Task: estimate the HSE result for phosphorus substituting for oxygen in scheelite-type calcium molybdate [I41/a, tetragonal] (1 in 16).
Answer: lattice constant a 5.365 Å, lattice constant c 11.82 Å, mean distance from the doped site to its nearest neighbour 2.231 Å and change in volume per atom 7.949 %

Q: What does PET-OMAD-S (machine-learned potential) give for rhombohedral Li2CaAg2As2 [R-3m, rhombohedral]?
A: The lowest optical phonon at the zone centre (negative if imaginary) is 57.00 cm⁻¹.

Task: estimate the SOGGA result for silver substituting for magnesium in tetragonal MgPt5P [P4/mmm, tetragonal] (1 in 4).
Answer: substitution energy 2.89 eV

Q: What does GGA-PBEsol give for the neutral carbon interstitial in orthorhombic Nb14WPt [Cmmm, orthorhombic] (32-atom cell, from the pure elements)?
A: The formation energy is -0.33 eV.

Q: What does SG4 give for rhombohedral magnesium zirconate [R3c, rhombohedral]?
A: The volume is 11.4 Å³/atom.

Task: estimate the PET-MAD-S 1.6 (machine-learned potential) result for a (11-20) slab of trigonal GaAl3P2As2 [P3m1, trigonal] (9.8 Å film).
Answer: surface energy 0.79 J/m2

Q: What does r²SCAN give for the (0001) surface of Co3Pd [P63/mmc] (8.2 Å film)?
A: The work function is 4.83 eV.

Task: estimate the HSE06+D3 result for a 2D sheet of rhombohedral TaS2H [R3m, rhombohedral] (2 layers).
Answer: cleavage energy 0.34 J/m2